First-principles data

At the r2SCAN level, Cu₂TiSn (space group P4/mmm, tetragonal) shows an intraband plasma frequency of 2.75 eV, a Fermi-surface rms average of vF of 3.19 ×10⁵ m/s, a figure of merit ρ0λ of 27.2 ×10⁻¹⁶ Ω m², a minimum plasma energy ħω_p of 2.70 eV, a maximum plasma energy ħω_p of 2.84 eV and a resistivity × MFP along the best axis of 23.1 ×10⁻¹⁶ Ω m².
At the r2SCAN level, LuScO₂ (space group R3̄m, rhombohedral) shows an intraband plasma frequency of 1.51 eV, a Fermi-surface rms average of vF of 2.87 ×10⁵ m/s, a figure of merit ρ0λ of 67.8 ×10⁻¹⁶ Ω m², a minimum plasma energy ħω_p of 0.62 eV, a maximum plasma energy ħω_p of 1.80 eV and a resistivity × MFP along the best axis of 49.0 ×10⁻¹⁶ Ω m².